DFT results

## Au4Cu2Zn3 (010) surface (space group C2/m, No. 12), film 5.7 angstroms in thickness
HSE06 results
theoretical bandgap: 0.00 eV

## CoAl2S4 (space group I41/amd), Hg substituting for Al, 1 in 8
PBEsol results
remark: not the ground state
ΔE_sub: 3.33 eV

## La2OS2 (space group Cmc21), (010) surface, 15.3 Å film
HISS+SOC results
theoretical bandgap: 3.32 eV

## YCoGa (space group P-62m, No. 189)
PBEsol results
B0: 110 GPa

## GeCu2O4 (space group C2/c, No. 15), Ti substitutional on Ge (Ti_Ge), 1 of 4 replaced
r²SCAN results
theoretical widest DOS gap near the Fermi level EF: 0.980 eV
theoretical gap between the highest occupied and lowest unoccupied levels: 0.980 eV

## Zr4Co3NiGe4 (space group I-42m)
PBEsol results
V/N: 15.3 Å³ per atom

## Sr2Pd2In3 (001) surface (space group C2/m, No. 12), film 7.0 angstroms in thickness
r²SCAN results
average nearest-neighbour interatomic distance: 2.884 Å
distance between the top and bottom atomic planes of the slab: 5.918 Å
shortest interatomic contact: 2.764 Å

## NiAl12 (space group Im-3), (001) surface, 3.7 Å film
PBEsol results
work function: 4.05 eV

## AgAuCuGa2 (space group Fmm2, No. 42)
HSE06 results
near-Fermi-level density of states (DOS, window half-width ≈ 0.4 eV): 0.254 states/eV per atom

## BaCu3O4 (space group Cmmm)
PBEsol results
remark: doubtful: the moment doesn't fit the electron count, so bands are partly filled on this k-mesh
near-Fermi-level density of states (DOS, window half-width ≈ 0.4 eV): 0.337 states/eV per atom
spin polarisation of the electronic states near the Fermi level: 4.13 %
max. atomic spin moment ms: 0.179 μ_B

## Cd5ZnS5Te (space group Cm), neutral H interstitial, 36-atom cell, from the pure elements
vdW-DF-cx results
remark: doubtful: it includes the strain energy of another functional's geometry
ΔEf: 1.77 eV

## Mg2AgGaS4 (space group I-42m), (100) surface, 11.4 Å film
LDA results
conduction band minimum below the vacuum level: 4.82 eV

## Sc2Rh4Zn2B (space group I4/mmm, No. 139)
MACE-MPA-0 (machine-learned potential) results
V/N: 14.5 Å³ per atom

## AgIn4 (space group I4/mmm), (110) surface, 4.6 Å film
HSE06 results
work function: 3.97 eV

## zirconium trisulfide (space group P2_1/m, No. 11), Ni substitutional on Zr (Ni_Zr), 1 of 8 replaced
HSE06 results
theoretical gap between the highest occupied and lowest unoccupied levels: 0.929 eV

## SiBiTe3, Sn substitutional on Bi (Sn_Bi) in a sheet, 1 of 6 replaced
r²SCAN+rVV10 results
remark: doubtful
M_tot per cell: 0.497 μ_B
max. atomic spin moment ms: 0.074 μ_B